Computed values

r2SCAN predicts that SnIn4Te7 (space group P-3m1) (remark: doubtful: it includes the strain energy of another functional's geometry) has a formation enthalpy of -0.4 eV per atom.

r2SCAN predicts that PtGdMgGe2 (space group I-4m2) has a formation enthalpy of -0.8 eV per atom.